Computed values

* Ga5AlN6 (P3m1), (0001) plane strained biaxially by -2.4%: GGA-PBEsol strain normal to the (0001) plane 1.180 %
* Mg2TiGeO6 (R3): HSE computed band gap 4.82 eV